DFT (r2SCAN) gives AgLa2Ni2 in P4/mbm, #127 a magnitude of the Ni quadrupole coupling constant of 18.5 MHz, a highest ν_NQR(Ni) of 9.28 MHz, a main component Vzz of the EFG tensor at Ag of 7.55 ×10²¹ V/m² and a silver electric field gradient (EFG) asymmetry parameter of 0.00. DFT (r2SCAN) gives EuNa2O12P4 in P4/nbm, #125 a magnitude of the Eu quadrupole coupling constant of 92.0 MHz, a highest ν_NQR(Eu) of 27.6 MHz, a main component Vzz of the EFG tensor at P of -8.13 ×10²¹ V/m² and a phosphorus electric field gradient (EFG) asymmetry parameter of 0.60. DFT (r2SCAN) predicts that GeHfHgO5 in C2/c, #15 has a magnitude of the Ge quadrupole coupling constant of 21.4 MHz and a highest ν_NQR(Ge) of 3.53 MHz. DFT (r2SCAN) gives LaCu3Ga2 in Cmmm a magnitude of the Ga quadrupole coupling constant of 15.2 MHz and a highest ν_NQR(Ga) of 7.64 MHz.